Formula  Symmetry  System  Method  Remark  Effective mass of electrons [m_0]
indium monotelluride (InTe)  No. 194  atomically thin sheet, 2 layers  r²SCAN+rVV10  -  0.32
ReVS3Te  Pmn21  -  PBE+D3(BJ)  doubtful: the gap is so narrow that the bands may be inverted  0.51
Cd₃SSeTe  No. 44  -  PBE+D3  -  0.07
GaAl₂InO₆  No. 146  -  SCAN  -  0.31
InGaSc2O6  R3  -  DFT-PBE  -  0.42
MoSTe  Cm  sheet, 1 layer  DFT (LDA)  doubtful  0.85
AlNaSSe  No. 160  -  DFT (r2SCAN)  -  0.39
Sb2Se2Te  R-3m  -  r²SCAN+D4  -  0.11
InSc₄N₅  No. 71  -  rev-vdW-DF2  -  0.31
Ag₂Na₃Cl₅  No. 71  -  DFT-PBEsol  -  0.35
orthorhombic GeS  Pnma  sheet, 2 layers  rSCAN  doubtful  1.23
Th₂SeS₅  No. 6  -  r²SCAN+rVV10  -  0.56
InAlAg₂Cl₈  No. 2  -  DFT (LDA)  -  0.52
KNaSb2O6  R3  -  DFT-PBEsol  -  0.41
Na₂K₃Cl₅  No. 71  -  DFT (LDA)  -  0.41
CuLiAg₂Lu₄S₈  No. 8  -  RPBE  doubtful  0.75
rock-salt rubidium fluoride  No. 225  -  DFT-PBEsol  -  0.47
CsKCl2  Cmcm  -  DFT (r2SCAN)  -  0.46
MoWSe₄  No. 12  atomically thin sheet, 1 layer  vdW-DF-C09  -  0.46
ZrHfSiGeO₈  No. 82  -  DFT (r2SCAN)  -  1.79
scandium tantalate (ScTaO₄)  No. 109  -  RPBE  -  0.94
CsRbZrCl6  F-43m  -  DFT (r2SCAN)  doubtful  2.22
ZnHgS2  Cm  -  GLLB-SC  -  0.13
Ga₅InSe₆  No. 8  -  PBE+D3(BJ)  -  0.10